First-principles data

w-AlN, Zr-vacancy pair (Zr_Al–V_N), charge 0, spin 1, about Cs symmetry, nucleus: Al with 4 N at 1.88 to 1.90 Å, 3.31 Å from the atom with the most spin, mean of 2 alike; DFT-HSE06 (remark: the isotropic part lacks core polarization); isotropic ²⁷Al hyperfine coupling a 4.86 MHz; axial ²⁷Al hyperfine coupling b (A∥ = a + 2b) 0.58 MHz